DFT results

Formula  Space group  Case  Method  Remark  Result
MgSnPAs  I212121  -  DFT-LDA  -  electron effective mass 0.09 electron masses
ZnWSe4  C2/c  -  rVV10  -  volume 26 Å³ per atom
orthorhombic SnGeSi₄  Imm2  -  DFT (PBEsol)  -  bulk modulus 77 GPa
rhombohedral GaAl₂Lu₂N₅  R-3m  -1.2% uniaxial strain along [1-100]  HSE06 hybrid DFT  -  computed band gap 2.1 eV
triclinic AlTlZnSeS₂Te  P1  -  DFT (PBEsol)  -  volume 25 Å³ per atom
PdNi  R-3m  -  PBEsol+DMFT  -  largest lasting moment of a d shell in the paramagnet 0.749 μB; largest instantaneous moment of a d shell 1.054 μB; mass enhancement of the quasiparticles 3.215
orthorhombic TiAgNaRb₂Se₄  C222  at 2 GPa  SevenNet-l3i5 (machine-learned potential)  -  volume 30 Å³ per atom
orthorhombic AlIrO₄  Cmmm  -  r2SCAN meta-GGA  -  volume 10 Å³ per atom
tetragonal AgSr₂LiO₄  P4/mmm  -  mBJ  doubtful  electron effective mass 1.28 electron masses
LiNbO3-type zinc metagermanate  -  +1.8% shear strain between [1-100] and [11-20]  HSE06+BSE  -  refractive index at 589 nm with excitons 2.078
tetragonal AlAg₂BS₄  I-4  +1.5% biaxial strain in the (001) plane  optB88-vdW  -  volume 19 Å³ per atom
monoclinic MoV₅  C2/m  -  PET-OMat-S (machine-learned potential)  -  lowest optical phonon at the zone centre (negative if imaginary) 167.2 cm⁻¹
trigonal PdCoHf₂Ge₂  P3m1  -  r2SCAN+rVV10  -  density of states within about 0.2 eV of the Fermi level 0.447 states/eV per atom
L12 AgCu₃  Pm-3m  -  EAM (force field)  -  lowest optical phonon at the zone centre (negative if imaginary) 118.2 cm⁻¹
trigonal Pb₂CuNi  P-3m1  on the lattice of NiCuSb2  PET-OMat-S (machine-learned potential)  without LO-TO splitting  highest zone-center phonon 224 cm⁻¹
rhombohedral HfLa₂MgO₆  R-3  -  HSE06 hybrid DFT  without LO-TO splitting  highest zone-center phonon 721 cm⁻¹
SrAg2GeS4  I222  -  HSE06 hybrid DFT  -  computed smallest direct gap 1.680 eV
orthorhombic ordered Mg₀.₅Zn₀.₅Te  Pmc2₁  -  r2SCAN meta-GGA  -  lowest optical phonon at the zone centre (negative if imaginary) 39.73 cm⁻¹; mean electronic relative permittivity 6.168; long-wavelength refractive index (mean over directions) 2.483
rhombohedral CuGeAsTe  R3m  -  r2SCAN+D3(BJ)-ATM  -  volume 24 Å³ per atom
orthorhombic InScYN₃  Imm2  -  SCAN  -  electron effective mass 0.42 electron masses
TiCu2  P6/mmm  -  DFT (PBEsol)  without LO-TO splitting  highest zone-center phonon 249 cm⁻¹
tetragonal InAlCa  I4/mmm  -  r2SCAN+SOC  -  formation energy -0.3 eV per atom
tetragonal Al₂Mg₂Ca  I4/mmm  -  r2SCAN meta-GGA  -  density 1.965 g/cm³; mean distance to the nearest neighbour 2.837 Å; lattice constant a 4.414 Å; lattice constant c 12.37 Å; mean distance from the Al site to its first shell of neighbours 2.546 Å
Ga5N2Sb3  Imm2  -  DFT (PBEsol)  -  lowest optical phonon at the zone centre (negative if imaginary) -39.59 cm⁻¹
orthorhombic PtMg₂O₄  Imma  -  PET-MAD-S 1.6 (machine-learned potential)  -  mean lattice thermal conductivity at 300 K 38.17 W/(m K); mean lattice thermal conductivity at 300 K with a single isotope of each element 39.05 W/(m K)
Y2InGaSe  Cm  -  r2SCAN+SOC  -  computed band gap 0.0 eV
Ba4SbTe2Cl  I4/mmm  -  AM05  -  hole mass (harmonic mean over directions) 0.368 m_e
Co2CuAl  Fmmm  -  PBEsol+SOC  -  density of states within about 0.4 eV of the Fermi level 1.290 states/eV per atom; largest spin moment on one atom 1.064 μB; largest orbital moment on one atom, in size 0.084 μB
Al4NP3  Cm  -  HSE06 hybrid DFT  -  computed band gap 1.3 eV
trigonal Ga₂Pt₂ScLa  P-3m1  -  r2SCAN meta-GGA  -  resistivity times mean free path, ρλ (along c) 13.69 10⁻¹⁶ Ω m²
orthorhombic BiAuOSe  Cmme  -  DFT (PBEsol)  -  volume 19 Å³ per atom
In2SeBr2Cl2  Fmmm  -  DFT (PBEsol)  -  volume 31 Å³ per atom